Formula	System	Theory	Remark	E(sextet) − E(quartet) [eV]
gaseous Cr(acac)2⁻	quartet, anion of: bis(acetylacetonato)chromium	PBE0-D3(BJ)//ωB97X-D3(BJ)	-	0.31
gaseous RuS⁻	quartet, anion of: ruthenium monosulfide	ωB97M-V//ωB97X-D3(BJ)	-	0.42
gaseous WCp	name: (cyclopentadienyl)tungsten	ωB97M-V//ωB97X-D3(BJ)	a ground state's spin is unsure; a structure keeps a stray imaginary mode	0.01
gaseous OsS⁻	quartet, anion of: osmium monosulfide	r2SCAN-D4//ωB97X-D3(BJ)	-	0.66
gaseous Mo(PF3)⁻	quartet, anion of: (trifluorophosphine)molybdenum	ωB97M-V//ωB97X-D3(BJ)	a ground state's spin is unsure; spin-contaminated	0.09
gaseous VBr⁻	quartet, anion of: vanadium monobromide	ωB97M-V//ωB97X-D3(BJ)	a ground state's spin is unsure	0.30
gaseous NbH⁻	quartet, anion of: niobium monohydride	r2SCAN-D4//ωB97X-D3(BJ)	a ground state's spin is unsure	-0.25
gaseous Mo(CNMe)⁻	quartet, anion of: (methyl isocyanide)molybdenum	PBE0-D3(BJ)//ωB97X-D3(BJ)	-	0.09
gaseous RuFCl⁺	quartet, cation of: chlorofluororuthenium	B2GP-PLYP-D3(BJ)//ωB97X-D3(BJ)	-	0.07